Computed values

We ran HSE06@PBE on the (001) surface of KO4Br in I41/a (13.0 Å film) and found that its electron affinity is 3.80 eV. When a 2D slab of WSSe in P3̄m1, #164 (thickness of 3 layers) is calculated with LDA+SOC (remark: doubtful), the electron affinity is 3.92 eV.